r2SCAN+rVV10 run on Pt5Pd in P4/mmm finished: average volume per atom = 15.0 Å^3/atom
HSEsol run on Hf3TiBi2As2 in P3m1 finished: average volume per atom = 21.0 Å^3/atom
HISS run on AlNi12P3 in P4/mmm, under 6 GPa pressure finished: average volume per atom = 10.0 Å^3/atom
PBEsol run on NbSn2HfS8 in C2/m finished: average volume per atom = 22.6 Å^3/atom
PET-OMat-S (machine-learned potential) run on CaSrBa2Li4P4 in C2/m finished: average volume per atom = 23.2 Å^3/atom
SevenNet-0 (machine-learned potential) run on ZrSnSi2O8 in I-4, -1.5% biaxial strain in the (001) plane finished: average volume per atom = 10.0 Å^3/atom
r2SCAN run on Sn2Si5C4Ge3 in R3m, under 1 GPa pressure finished: average volume per atom = 16.5 Å^3/atom
LDA run on GaPu in I4/mmm, +2.25% uniaxial strain parallel to [110] (remark: doubtful: it relaxed to a cell whose proportions differ from the given one's by over 8%) finished: average volume per atom = 18.9 Å^3/atom